Calculated properties

r2SCAN+rVV10 predicts that CdGeTeSe [P3m1, #156] has a bulk modulus of 42 GPa.

r²SCAN predicts that Ba6SrYb2Al6O18 [R-3m, #166] has a bulk modulus of 102 GPa.